First-principles data

When MoBr4 adsorbed on Mo(110) precovered with 14.3 Al per nm² (1.12 nm² cell) is calculated with RPBE//rev-vdW-DF2 (remark: the same calculation in rev-vdW-DF2 missed its lab check on clean surfaces; it may split as it lands; an adsorbed state may be short-lived; the clean surface was searched harder than the layer), the ΔΔE_ads vs. clean surface (positive = weaker binding) is 2.03 eV.
When IrCl(CO)3 adsorbed on Al/Ir-terminated IrAl(110) precovered with 7.8 H per nm² (1.02 nm² cell) is calculated with r2SCAN+rVV10//rev-vdW-DF2 (remark: the same calculation in rev-vdW-DF2 missed its lab check on clean surfaces; a bond is so stretched that an adsorbate may be little more than its pieces; an adsorbed state may be short-lived; it may split as it lands), the ΔΔE_ads vs. clean surface (positive = weaker binding) is -0.22 eV.